Calculated properties

Within DFT-PBEsol, hexagonal TaZr2 (P6/mmm) is found to have an elastic constant C13 of 67.55 GPa, an elastic constant C33 of 280.2 GPa, an elastic constant C44 of 24.28 GPa, a Poisson's ratio (Hill average) of 0.370, a longitudinal speed of sound in a polycrystal of 4.256 km/s and a transverse speed of sound in a polycrystal of 1.933 km/s.
Within DFT-PBEsol, rhombohedral Hg2Zn4S5Se (R3m) is found to have an elastic constant C13 of 47.10 GPa, an elastic constant C33 of 128.4 GPa, an elastic constant C44 of 22.19 GPa, a Poisson's ratio (Hill average) of 0.337, a longitudinal speed of sound in a polycrystal of 4.199 km/s and a transverse speed of sound in a polycrystal of 2.084 km/s.
tetragonal YTiSe (P4/nmm) was studied in DFT-PBEsol, where its elastic constant C13 equals 40.73 GPa, its elastic constant C33 equals 142.6 GPa, its elastic constant C44 equals 43.01 GPa, its largest spin moment on one atom equals 0.429 μB and its Poisson's ratio (Hill average) equals 0.276.
tetragonal RbMgCsF4 (I4mm) was studied in DFT-PBEsol, where its elastic constant C13 equals 20.23 GPa, its elastic constant C33 equals 48.27 GPa, its elastic constant C44 equals 10.61 GPa, its Poisson's ratio (Hill average) equals 0.289, its longitudinal speed of sound in a polycrystal equals 3.717 km/s and its transverse speed of sound in a polycrystal equals 2.024 km/s.